Calculated properties

Q: What does PBEsol give for Pu4As3P in Pm-3m (+1.5% biaxial strain in the (001) plane)?
A: The mass density is 10.64 g cm⁻³, the mean nearest-neighbor separation is 2.854 Å, the shortest center-to-vertex distance in the As coordination polyhedron is 2.854 Å, the distance from arsenic to the furthest atom in its first coordination sphere is 2.902 Å and the strain along the (001) plane normal is -0.167 %.

Q: What does TPSS give for ZrAl₂SrO₆ in P4/mmm, no. 123 (remark: doubtful: it includes the strain energy of another functional's geometry)?
A: The formation enthalpy is -3.07 eV per atom.

Q: What does r2SCAN give for Al₅GaFe₆ in Cmmm, no. 65 (nonmagnetic calculation)?
A: The average DOS within approximately ±0.4 eV of the Fermi level is 1.342 states/eV per atom.

Task: estimate the rVV10 result for C30H10F6N2O4S2 in P21/c.
Answer: calculated band gap 0.67 eV

Task: estimate the r2SCAN+D3(BJ) result for Al₂GaTe₃ in C2/m, no. 12.
Answer: hole conductivity effective mass (directional harmonic mean) 0.477 m_e

Q: What does r2SCAN+D3(BJ)-ATM give for C₁₄H₄S₁₂ in P-1, no. 2 (+2.4% biaxial strain parallel to (010))?
A: The conduction-band effective mass is 2.65 m_e.

Task: estimate the SOGGA result for Pd₃Co₂Fe₂ in R3m, no. 160 (remark: doubtful: it includes the strain energy of another functional's geometry).
Answer: formation enthalpy 0.08 eV per atom

Task: estimate the r2SCAN result for MoAlO2 in R-3m.
Answer: average DOS within approximately ±0.2 eV of the Fermi level 0.259 states/eV per atom and ⟨vF⟩ 6.670 10⁵ m/s

Task: estimate the r2SCAN result for Ge₂Sn₃C₃ in Pm, no. 6 (+1.5% strain along the [100] axis, no transverse cell relaxation).
Answer: mean nearest-neighbor separation 1.979 Å, shortest center-to-vertex distance in the C coordination polyhedron 1.539 Å and distance from carbon to the furthest atom in its first coordination sphere 2.261 Å

Q: What does AK13 give for Mn₂Cd₂SSe₃ in P1, no. 1 (uniaxial strain ε = -1.2% along [001])?
A: The magnetic moment is 0.00 Bohr magnetons per atom.

Task: estimate the r2SCAN result for MnCuSrGe₂ in C2, no. 5 (remark: not the ground state).
Answer: average DOS within approximately ±0.4 eV of the Fermi level 0.370 states/eV per atom, near-EF spin polarization -6.46 % and maximum local spin moment 3.984 Bohr magnetons

Task: estimate the PET-OMat-S (machine-learned potential) result for InCo₄Sc₅ in P4/mmm, no. 123.
Answer: Hill shear modulus 45.15 GPa, Young's modulus E in the Hill approximation 116.4 GPa, elastic stiffness constant C11 163.2 GPa, elastic stiffness constant C12 45.63 GPa, elastic stiffness constant C13 68.47 GPa and elastic stiffness constant C33 135.1 GPa

Task: estimate the vdW-DF-C09 result for Ge₄SF₆ in R3, no. 146.
Answer: conduction-band effective mass 0.84 m_e

Q: What does PBEsol give for Co₅Fe₃Mn₂ in P4/mmm, no. 123 (at 6 GPa)?
A: The ΔV/V0 is -2.484 %.

Q: What does r2SCAN give for Ga₃PBi₂ in P4/mmm, no. 123?
A: The mean atomic volume is 22.6 Å3/atom.

Task: estimate the vdW-DF3-opt1 result for AsNS₂F₆ in C2/m, no. 12 (at 8 GPa).
Answer: mean atomic volume 12.2 Å3/atom

Q: What does PBEsol give for IrLiSe₂ in P-3m1, no. 164 (at 4 GPa)?
A: The elastic stiffness constant C33 is 91.45 GPa, the elastic stiffness constant C44 is 47.97 GPa, the Hill-averaged Poisson ratio is 0.259, the longitudinal wave velocity of the polycrystalline aggregate is 4.166 km/s, the transverse sound velocity vt of the polycrystalline aggregate is 2.375 km/s and the Debye temperature ΘD from the average sound velocity is 307.5 K.

Task: estimate the HSE06+D3 result for Sn₆H₁₆O₄P₂ in P-1, no. 2 (+1.5% biaxial strain parallel to (100)).
Answer: calculated band gap 3.52 eV

Q: What does vdW-DF3-opt1 give for Hf2ZrSe3Te3 in P3m1?
A: The mean atomic volume is 26.9 Å3/atom.

Task: estimate the HSE06 result for Hg₃Cd₂S₂Te₃ in Imm2, no. 44.
Answer: calculated band gap 0.00 eV

Q: What does HSE06 give for GaCo₃Mn₅Nb₃ in P3m1, no. 156?
A: The mean atomic volume is 12.2 Å3/atom.

Task: estimate the PBEsol result for AuAgK₂S₂ in C2/m, no. 12.
Answer: lowest zone-centre optic mode frequency (negative when imaginary) 56.00 cm-1

Q: What does r2SCAN give for CaSrSCl₂ in P2/m, no. 10?
A: The calculated band gap is 4.04 eV.

Q: What does r2SCAN give for Al₄Ga₃LiCa₂ in P-4m2, no. 115?
A: The calculated band gap is 0.00 eV.

Q: What does r2SCAN+rVV10 give for Al₂OTeCl₂ in Pmmn, no. 59 (at 1 GPa)?
A: The average DOS within approximately ±0.4 eV of the Fermi level is 0.124 states/eV per atom.

Q: What does PBEsol give for Hg₃MgTeSe₃ in Cm, no. 8?
A: The mean atomic volume is 29.7 Å3/atom.

Q: What does LDA give for BaSiP₂O₈ in C2/m, no. 12?
A: The hole conductivity effective mass (directional harmonic mean) is 1.950 m_e.

Task: estimate the LDA result for Mo₂Ta₄C₃ in P3m1, no. 156 (remark: doubtful: it includes the strain energy of another functional's geometry).
Answer: formation enthalpy -0.49 eV per atom

Q: What does SevenNet-l3i5+D3(BJ) (machine-learned potential) give for C12H12N2Se2 in P-1 (at 3 GPa)?
A: The mean atomic volume is 8.9 Å3/atom.

Task: estimate the PBEsol result for Al₂GaB₂Sb₅ in R3m, no. 160 (R3m atomic arrangement with 10% mixed pairs).
Answer: mean atomic volume 24.4 Å3/atom

Q: What does PBEsol give for BaLi₂PH in Cmcm, no. 63?
A: The calculated band gap is 1.18 eV.

Task: estimate the MACE-MPA-0 (machine-learned potential) result for Ta3Mn2Pd in P4/mmm.
Answer: mean atomic volume 15.2 Å3/atom